{"compound": "PbTi8Ge15O48", "space_group": "P1", "method": "DFT-HSE06", "theoretical energy gap including spin-orbit interaction [eV]": 4.38, "mass density [g cm⁻³]": 4.34, "formation energy ΔEcp relative to the most competing phases [meV per atom]": 46}
{"compound": "CaWO4", "space_group": "I41/a", "method": "DFT-r2SCAN", "weighted surface energy γ̄ (Wulff shape) [J m⁻²]": 0.67, "percentage area of the main crystallographic form in the equilibrium habit [%]": 37, "equilibrium morphology flatness": 1.17, "elongation of the Wulff polyhedron": 1, "degree of sphericity of the equilibrium crystal habit": 0.94, "formation energy of a 5 nm nanoparticle [eV per atom]": -2.806}
{"compound": "Zn7AlOF15", "space_group": "Pmm2", "method": "r²SCAN+rVV10", "mean atomic volume [Å³ per atom]": 11.1}
{"compound": "Ba9Sn4O17", "space_group": "I-4", "method": "DFT-HSE06", "theoretical Eg^dir [eV]": 3.94}
{"compound": "MnTiN2", "space_group": "P-3m1", "system": "neutral point defect V_N", "method": "DFT-r2SCAN", "net magnetic moment of the vacancy supercell relative to the pristine supercell [μ_B]": 0.17}
{"compound": "Li3YB2N4", "space_group": "P-3m1", "method": "DFT-r2SCAN", "modulus of rigidity (G) [GPa]": 36, "elastic modulus [GPa]": 97}
{"compound": "Mg2Hg8SeS9", "space_group": "P1", "method": "r²SCAN+rVV10", "ionisation energy of a hydrogen-like donor [meV]": 17.2, "donor Bohr radius [Å]": 20.5, "static relative permittivity εr screening a point charge": 20.5}
{"compound": "CaMo3Se4", "space_group": "P-1", "method": "DFT-r2SCAN", "mass density [g cm⁻³]": 5.86, "formation energy ΔEcp relative to the most competing phases [meV per atom]": 36, "cohesive energy [eV per atom]": 4.60}
{"compound": "Bi2W4SeS7Cl6", "space_group": "P3", "method": "DFT-r2SCAN", "theoretical E_gap [eV]": 1.50}
{"compound": "NbMoC", "space_group": "P3m1", "method": "DFT-r2SCAN", "modulus of rigidity (G) [GPa]": 144, "elastic modulus [GPa]": 362}
{"compound": "Y3Pd3Ga8(123)", "space_group": "Immm", "method": "DFT-r2SCAN", "surface energy per unit area [J m⁻²]": 1.25}
{"compound": "Mn3Ge2", "space_group": "R-3m", "method": "DFT-r2SCAN", "modulus of rigidity (G) [GPa]": 70, "elastic modulus [GPa]": 159}
{"compound": "TiAu3", "space_group": "I4/mmm", "method": "DFT-r2SCAN", "magnetic moment [μB/atom]": 0.00}
{"compound": "Ni3Si5P", "space_group": "P3m1", "method": "DFT-r2SCAN", "formation energy from the elements [eV per atom]": -0.27}
{"compound": "Ba3AlAs3", "space_group": "Cmce", "method": "r²SCAN+rVV10", "formation energy from the elements [eV per atom]": -1.29}
{"compound": "C15 LaPt2", "method": "DFT-r2SCAN", "magnetic moment [μB/atom]": 0.00}